First-principles data

[G0W0 with spin-orbit coupling] La2ZnTi3O10 (space group I-4m2): theoretical energy band gap = 4.02 eV
[DD-r2SCANH with spin-orbit coupling] Lu2ZrO5 (space group C2/m): theoretical energy band gap = 5.86 eV